Simulation summary

| compound | symmetry | case | functional | theoretical band gap [eV] | measured |
|---|---|---|---|---|---|
| zincblende GaAs | - | (110) facet, 12.2 Å thick film | HSE06@PBE | 1.5 | bulk GaAs (zincblende, F-43m): band gap 1.43 eV |
| monoclinic Sn2Ge2Se3Te | No. 6 | - | B3PW91 | 1.4 | - |
| trigonal B2AsSb | No. 156 | (11-20) facet, 3.6 Å thick film | PBEsol+D3(BJ) | 1.0 | - |
| trigonal Cd3S2Se | No. 164 | (11-20) facet, 5.8 Å thick film | r²SCAN | 0.0 | - |
| tetragonal TiWRh2 | No. 123 | - | WC | 0.0 | - |
| rhombohedral Zr3Si3N8 | No. 146 | - | GGA-PBEsol | 2.4 | - |
| BiSbSeTe2 | - | 2D sheet | SCAN | 0.8 | - |
| chalcopyrite AgGaS2 | I-42d | (110) surface, 4.1 Å film | HSE06@PBE | 3.5 | bulk AgGaS2 (chalcopyrite, I-42d): band gap 2.68 eV |